Calculated properties

In$_2$Al$_5$As$_6$P in R3m by PET-OMAD-S (machine-learned potential) → elastic constant C44 27.90 GPa, Poisson's ratio (Hill average) 0.284, Vickers hardness (empirical estimate) 4.889 GPa, longitudinal speed of sound in a polycrystal 5.062 km/s, transverse speed of sound in a polycrystal 2.782 km/s, elastic Debye temperature 320.3 K
Rb2NaCaF6 in Fm-3m, at 3 GPa by HISS → lowest optical phonon at the zone centre (negative if imaginary) -77.44 cm⁻¹
ZnSb2 in I4122 by LAK → density of states within about 0.2 eV of the Fermi level 0.045 states/eV per atom
Sc$_2$PbHfO$_6$ in R3 by vdW-DF3-opt1 → elastic Debye temperature 417.3 K
SnMoS$_2$Se$_2$ in P-6m2 by LDA → lowest optical phonon at the zone centre (negative if imaginary) 39.31 cm⁻¹
LaScNb$_2$O$_8$ in I-4 by DD-RSH-CAM → theoretical band gap 6.39 eV
RbAlPH in P63mc, -1.5% biaxial strain in the (0001) plane by rev-vdW-DF2 → volume 21.4 Å³/atom
AgMgZnGaS$_4$ in I-4 by PBEsol → volume 20.9 Å³/atom
CsAgTe in P-6m2 by PBEsol (remark: without LO-TO splitting) → highest zone-center phonon 144 cm-1
W3Mo in Fm-3m by LDA (remark: doubtful) → density of states within about 0.2 eV of the Fermi level 0.503 states/eV per atom
CsRb$_2$KH$_4$ in P4/mmm by PET-OMAD-S (machine-learned potential) → elastic Debye temperature 196.2 K
CaSrC4N4S4 in C2, #5 by PBEsol (remark: without LO-TO splitting) → highest zone-center phonon 2050 cm-1
MnIrGa in I4mm, in the MnCoGa lattice by HSE12s → density of states within about 0.2 eV of the Fermi level 0.181 states/eV per atom, spin polarisation near the Fermi level 97.39 %, largest spin moment on one atom 4.465 μB
Hf2TaSi6 in C222 by rMS-RPBEl → density of states within about 0.2 eV of the Fermi level 0.261 states/eV per atom
La$_2$InFeO$_6$ in R-3 by r²SCAN+rVV10 (remark: not the ground state) → volume 13.0 Å³/atom
Ti$_4$RhCu in Cmmm by HSE06 → theoretical band gap 0.00 eV
HfSc3Ta4Ga4 in I4mm, -4.5% uniaxial strain along [100] by PBEsol → density of states within about 0.4 eV of the Fermi level 0.782 states/eV per atom, uniaxial stress, positive in tension -12.71 GPa
BaSeI in Immm by TPSS → volume 42.1 Å³/atom
Ca2Mg3Ag in R-3m by r²SCAN+SOC (remark: doubtful) → density of states within about 0.2 eV of the Fermi level 0.619 states/eV per atom
Li$_2$CdI$_4$ in P-42m by PBEsol → theoretical smallest direct gap 2.488 eV
InCu$_2$Sn$_4$ in R-3m, +1% biaxial strain parallel to (11-20) by PET-OMAD-S (machine-learned potential) → lowest optical phonon at the zone centre (negative if imaginary) 49.19 cm⁻¹
alpha-SnS in Pnma by QSGW → theoretical band gap 1.48 eV [expt.: band gap = 1.08 eV (300 K, optical absorption)]
BaSrF4 in P4/mmm by PBEsol (remark: doubtful) → hole mass (harmonic mean over directions) 2.851 m_e
Hg4 S1 Se1 Te2 in Amm2, orthorhombic by OFR2 → formation energy -0.17 eV/atom
Ca$_2$NiPtGa in Imm2 by MS-PBEl → volume 20.6 Å³/atom
Rb$_3$I$_2$Cl in Cmcm by r²SCAN+rVV10 → hole mass (harmonic mean over directions) 1.355 m_e, energy of mixing from RbI and RbCl in the P63/mmc structure 20.40 meV/atom
CaSnN2 in I-42d by PET-OMAD-S (machine-learned potential) → formation energy -0.53 eV/atom
SrCaCdAsSb in Cmc21, +1% uniaxial strain along [100] by HSE06 → lattice constant a 4.567 Å, lattice constant b 17.15 Å, lattice constant c 7.603 Å, density 4.872 g/cm³, mean distance to the nearest neighbour 2.893 Å, shortest distance from Sb to its first shell of neighbours 2.941 Å
Na2SiTeO6 in R3 by DD-RSH-CAM+SOC → theoretical band gap 7.66 eV
gallium orthoarsenate (GaAsO$_4$) in I4$_1$/amd by r²SCAN+D4 → electron effective mass 0.24 m_e
ZrWN$_2$ in P-6m2 by RPA@r²SCAN → formation energy -0.73 eV/atom
Ga$_3$B$_2$Sb$_5$ in R3m by PET-OMat-S (machine-learned potential) → formation energy 0.22 eV/atom